rev-vdW-DF2 gives SiN(CH3)2* + H* → HN(CH3)2* + Si* on Si-terminated HfSi(210) (axes b < c < a) (remark: this method missed its lab check) an Ea relative to separately adsorbed reactants of 1.56 eV.

optB88-vdW//rev-vdW-DF2 predicts that AlH2Cl(ads) on RuAl(110) with Al/Ru termination (remark: the same calculation in rev-vdW-DF2 missed its lab check on binding energies) has an adsorption Gibbs free energy ΔG_ads(T, p) at T = 200 °C and p = 10 Pa, harmonic approximation of -2.44 eV, an adsorption Gibbs free energy ΔG_ads(T, p) at T = 300 °C and p = 10 Pa, harmonic approximation of -2.20 eV and an adsorption Gibbs free energy ΔG_ads(T, p) at T = 400 °C and p = 10 Pa, harmonic approximation of -1.96 eV.

HSE06 on r2SCAN geometries gives a Ga atom (bonded to 5 O; 2.58 Å from the defect) at two interstitial H from a split H2 (charge 0; as one H on metal and a hydroxyl; the metals nearest to either H are In at 1.7 Å, Zn at 2.5 Å, Ga at 2.6 Å, In at 2.6 Å and Ga at 3.0 Å) in amorphous In-Ga-Zn-O (In:Ga:Zn = 2:1:1) (remark: such values missed their lab check; a learned potential made the glass; the structure isn't a minimum in HSE06; the sign means little, as η is near 1) a ⁷¹Ga QCC (C_Q) of 21.9 MHz.

BEEF-vdW on rev-vdW-DF2 geometries predicts that an ordered monolayer of the carboxylic acid C5H10O2 (R-COOH → RCOO* + ½ H2, R = butyl) on bare ZrN(100) (3.18 molecules per nm², 1 per cell) (remark: not checked against measurements) has a grafting energy per molecule from the vapour onto the ungrafted surface (favourable when negative) of -2.97 eV and a work function of the surface without the monolayer of 2.70 eV.

r2SCAN+rVV10//rev-vdW-DF2 gives the reaction RhF6* → RhF5* + F* on Al/Rh-terminated RhAl(110) precovered with 15.8 Al per nm² (1.01 nm² cell) (remark: the same calculation in rev-vdW-DF2 missed its lab check on clean surfaces' barriers; the surface itself rearranges; only an estimate, as no saddle converged; a reactant or product has no intact minimum) a transition-state energy referenced to the vapour-phase reactant of -9.83 eV.

HISS gives an N dangling bond (backed by two Si) with added H near the interface of Si3N4 on the polar faces of Al0.25Ga0.75N (within amorphous Si3N4, 5.3 Å from interface 1 (Al0.25Ga0.75N (0001), metal face, against Si3N4)) (remark: one site in one model; a lower structure may be missing; a form with H as a separate proton is probably lower; not checked against measurements) an energy gain on capture of a free H atom (positive if bound) without change of the charge state 0 of 4.49 eV and a binding energy with respect to free atomic hydrogen (positive if favorable) for a Fermi level at the Al0.25Ga0.75N valence band edge of 2.12 eV.

r²SCAN predicts that Ti grain-boundary diffusion in the Σ = 11 (113)[1-10] symmetric tilt GB of FCC Al (remark: this method missed its lab check) has a migration energy of the Ti–vacancy pair on Al sites along [1-10] of 1.14 eV and a migration energy of the Ti–vacancy pair on Al sites along [33-2] of 1.79 eV.

r2SCAN on r2SCAN+rVV10 geometries gives a surface Co atom (bonded to 9 Co, and to As of the adsorbate; 0.1 Å above the adsorbate-free surface's top heavy atom) beside intact adsorbed AsH3 on bare Co(0001) (coverage 1.19 per nm²) (remark: at best metastable, as a reacted form is lower) a Bader atomic charge q(Co) in the electronic ground state of -0.09 e, a q_Bader(Co) with the core hole (hole charge included) of -0.14 e, a local spin magnetic moment on Co in the ground state of 1.54 μ_B and a Co local spin moment in the core-ionized state of 0.40 μ_B.

r2SCAN+rVV10 gives a shorted capacitor of wurtzite Al0.67Sc0.33N (0001) between Ti-ended TiN(111) electrodes (8 cation planes thick, ordered alloy with zigzag chains of the rarer cation, rock-salt TiN strained to fit the film, abrupt single-domain model, with Ta in place of the metal of the electrode's first plane at its top interface, polarized away from the top interface, planes counted from the interface that the polarization points away from) (remark: not checked against measurements; the electrode is strained by up to 5.6%; an electrode reconstructed) a layer-resolved density of states at EF for cation layer 1 of 0.056 per eV per cation, a layer-resolved density of states at EF for cation layer 2 of 0.0084 per eV per cation, a layer-resolved density of states at EF for cation layer 3 of 0.00097 per eV per cation, a layer-resolved density of states at EF for cation layer 4 of 0.00015 per eV per cation, a layer-resolved density of states at EF for cation layer 5 of 0.00029 per eV per cation and a layer-resolved density of states at EF for cation layer 6 of 0.0014 per eV per cation.

LAK with a full core hole on r2SCAN geometries gives an O atom (neighbours Zn at 1.90 Å (which has 4 O), Zn at 2.02 Å (4 O), Zn at 2.04 Å (4 O), In at 2.07 Å (5 O); 2.38 Å from the defect) at an O vacancy (charge +2; the missing O was bonded to 2 In and 2 Zn; nearest metals Zn at 2.3 Å, Zn at 2.4 Å, In at 2.5 Å, In at 2.6 Å and Zn at 2.9 Å) in amorphous indium zinc oxide with an atomic In:Zn ratio of 1:3 (remark: such values missed their lab check; a learned potential made the glass) a shift in the O K-edge absorption threshold with respect to the same atom without the defect of -0.17 eV and an O K-edge absorption centroid shift relative to the same atom without the defect of 0.15 eV.

r²SCAN predicts that a lanthanum dopant on a zirconium site paired with a titanium dopant on a hafnium site in ordered Hf0.5Zr0.5O2 (space group Pc) (ordered phase of the alloy, minimum-energy defect configuration at each q) (remark: the pair may not be bound; not checked against measurements) has a (−2/−3) defect level above the top of the valence band of 4.42 eV, a pressure coefficient of the (-2/-3) charge transition level with respect to the valence band edge of 24 meV/GPa and a pressure coefficient of the energy separation from the (-2/-3) level up to the CBM of -11 meV/GPa.

harmonic transition-state theory on r2SCAN+rVV10//rev-vdW-DF2 gives the reaction Ir(C2H4)2(Cp)* → Ir(C2H4)(Cp)* + C2H4* on Ir(100) (remark: the same calculation in rev-vdW-DF2 missed its lab check on barriers) a log10 of the forward rate constant in s⁻¹ at 200 °C of -2.3, a log10 of the forward rate constant in s⁻¹ at 300 °C of 0.7, a log10 of the forward rate constant in s⁻¹ at 400 °C of 2.9 and a log10 γ at 300 °C, γ = reaction probability per gas-surface collision of -0.1.

HSE06 on r2SCAN geometries gives an O atom (bonded to 2 Ga and 1 Zn; 3.26 Å from the defect) at interstitial H (charge +1; as a hydroxyl; nearest metals Zn at 2.4 Å, Ga at 2.4 Å, Ga at 2.5 Å, Zn at 2.6 Å and Ga at 2.7 Å) in amorphous gallium zinc oxide with an atomic Ga:Zn ratio of 2:1 (remark: such values missed their lab check; a learned potential made the glass) a NQCC C_Q for ¹⁷O of 6.08 MHz.

HSE gives Mg on Ga's site near the interface of Si3N4 on the polar faces of GaN (0.9 Å into the GaN from interface 1, the Ga face, (0001), of GaN against Si3N4) (remark: one site in one model; shallow levels aren't counted) an equilibrium trap charge state with the Fermi level at Ev of GaN of 0.00 e and a stable defect charge state at EF = EC of GaN of -1 e.

HISS gives a boron dopant on a silicon site paired with a germanium dopant on a silicon site in alpha-quartz SiO2 (spin-polarized, total moment 1 μB at charge state -2 and 0 μB at charge state -3, not the lowest-energy structure but a metastable one at charge state -3) (remark: one charge is never the lowest (negative U); the pair isn't bound at some charges; an unsure charge correction; one vibration describes it poorly; such values missed their lab check) a Huang–Rhys factor on the q = -2 potential energy surface, starting from the q = -3 structure of 45, an effective phonon energy ħΩ in charge state -2, along the -2/-3 configuration coordinate of 43 meV, a Huang–Rhys factor on the q = -3 potential energy surface, starting from the q = -2 structure of 38, an effective phonon energy ħΩ in charge state -3, along the -2/-3 configuration coordinate of 65 meV and a photoluminescence linewidth at 0 K for recombination of a valence-band hole with the defect in charge state -3 of 0.58 eV.

r²SCAN predicts that ZnO (space group P63mc) (WZ, [10-10] compression, other σij = 0) has a strain energy at 0.8% compressive strain of 0.3 meV/atom, a strain energy at 2% compressive strain of 1.7 meV/atom, a strain energy at 4% compressive strain of 6.8 meV/atom, a strain energy at 6% compressive strain of 15.0 meV/atom, a strain energy at 8% compressive strain of 26.2 meV/atom and a strain energy at 10% compressive strain of 40.1 meV/atom.